{"compound": "4H-SiC", "system": "P-for-Si substitution paired with a Sc-for-Si substitution, 4H polytype, charge +1, spin 1/2, on the quasi-cubic site of Si and the quasi-cubic site of Si, about C1 symmetry, nucleus: P with 4 C at 1.75 to 1.83 Å, part of the defect, 5.14 Å from the atom with the most spin", "method": "PBEsol on HSE06 geometries", "N↑ − N↓ in the atom's Voronoi cell [electrons]": 0.000}